{"formula": "Ni13Co3", "sg": "#38", "xc": "r2SCAN meta-GGA", "net magnetic moment μ [μ_B/atom]": 0.9}
{"formula": "BiCuCa", "sg": "#216", "xc": "r2SCAN meta-GGA", "relative total energy ΔE of the ZrBeSi-type polymorph [meV atom⁻¹]": -12}
{"formula": "Y2O2CN2", "sg": "#194", "xc": "r2SCAN meta-GGA", "volume per atom [Å³ per atom]": 14}
{"formula": "InCo3C", "sg": "#221", "case": "(111) face", "xc": "r2SCAN meta-GGA", "surface energy per unit area [J m-2]": 2.0}
{"formula": "V4SrO8", "sg": "#12", "xc": "r2SCAN+U", "formation energy per atom [eV/atom]": -2.6}
{"formula": "Ga2Fe6B", "sg": "#225", "xc": "r2SCAN meta-GGA", "max. atomic moment [Bohr magnetons]": 2.46, "volume magnetization μ0M [T]": 1.61, "absolute DOS spin polarization at EF [%]": 60, "lowest energy among non-FM spin configurations, referenced to FM [meV per magnetic atom]": 126}
{"formula": "MnSiF6", "sg": "#148", "xc": "r2SCAN+U", "remark": "the magnetic order is undecided", "net magnetic moment μ [μ_B/atom]": 0.0}
{"formula": "C5H10N2F2", "sg": "#15", "xc": "r2SCAN+rVV10", "formation energy per atom [eV/atom]": -0.4}